Computed values

MgO (Fm-3m), F on O's site next to Na on Mg's site by hybrid DFT (HSE06) -> M_tot (q = 0) 0 μ_B
BaP3 (C2/m), Ge on P's site, site 4i at 0.41 0 0.02 by hybrid DFT (HSE06) -> donor level (0/+1) above Ev 0.03 eV, donor level (0/+1) below Ec 1.14 eV, acceptor level (-1/0) above Ev 0.41 eV, acceptor level (-1/0) below Ec 0.76 eV
δ-TaN (Fm-3m), dilute Al solute by DFT (r2SCAN) (remark: it replaces Ta; with a chemical potential of -0.6 eV for the replaced atom) -> heat of solution ΔH_sol from the pure element -1.84 eV
Cu2CdGeTe3.6Se0.4 (No. 121), random solid solution by hybrid DFT (HSE06) -> band gap to the lowest conduction band at (0.5, 0.5, 0) on the Brillouin zone boundary 0.72 eV